Hf₉C₈O₂ (R-3m, no. 166) by r2SCAN+rVV10 → volumetric mass density 12.39 g/cc, energy relative to competing phases 55 meV per atom, E_coh 8.21 eV atom⁻¹, electronic density of states at the Fermi level N(EF) 0.08 per eV per atom
CoVO₄ (C2/m, no. 12) by r2SCAN+U → volumetric mass density 4.43 g/cc, energy relative to competing phases 55 meV per atom
V2MoO8 (Pmn21) by r2SCAN+U → volumetric mass density 3.73 g/cc, energy relative to competing phases 54 meV per atom
Ni₄B₃ (Pnma, no. 62) by r2SCAN → volumetric mass density 7.72 g/cc, energy relative to competing phases -19 meV per atom, E_coh 5.59 eV atom⁻¹, electronic density of states at the Fermi level N(EF) 0.39 per eV per atom [experiment: density 7.55 g/cm³ (o-Ni4B3, orthorhombic)]
La₁₀Ir₂₃ (P-3m1, no. 164) by r2SCAN → volumetric mass density 15.47 g/cc, energy relative to competing phases 35 meV per atom, E_coh 6.83 eV atom⁻¹, electronic density of states at the Fermi level N(EF) 0.56 per eV per atom
HfRu2In2 (I4/mmm) by r2SCAN → volumetric mass density 11.45 g/cc, energy relative to competing phases 116 meV per atom, E_coh 5.12 eV atom⁻¹, electronic density of states at the Fermi level N(EF) 0.04 per eV per atom
L21 Ru₂VGe by r2SCAN+rVV10 → volumetric mass density 10.18 g/cc, energy relative to competing phases -79 meV per atom, E_coh 6.03 eV atom⁻¹, electronic density of states at the Fermi level N(EF) 0.64 per eV per atom
MoB4 (P63/mmc) by r2SCAN → volumetric mass density 5.62 g/cc, energy relative to competing phases 7 meV per atom, E_coh 6.34 eV atom⁻¹, electronic density of states at the Fermi level N(EF) 0.11 per eV per atom [experiment: density 6.176 g/cm³]
Ba₃Cd₂As₂S₂ (R-3m, no. 166) by r2SCAN+rVV10 → volumetric mass density 5.30 g/cc, energy relative to competing phases 1 meV per atom, E_coh 3.93 eV atom⁻¹
TiNi₁₂In₂Ga₁₃ (F-43m, no. 216) by r2SCAN+rVV10 → volumetric mass density 8.28 g/cc, energy relative to competing phases 63 meV per atom, E_coh 4.24 eV atom⁻¹, electronic density of states at the Fermi level N(EF) 0.52 per eV per atom
Sc₃V₆C₈ (P31m, no. 157) by r2SCAN → volumetric mass density 4.98 g/cc, energy relative to competing phases 31 meV per atom, E_coh 6.57 eV atom⁻¹, electronic density of states at the Fermi level N(EF) 0.24 per eV per atom
Zr2PO2 (P-3m1) by r2SCAN → volumetric mass density 5.72 g/cc, energy relative to competing phases 229 meV per atom, E_coh 6.73 eV atom⁻¹, electronic density of states at the Fermi level N(EF) 0.29 per eV per atom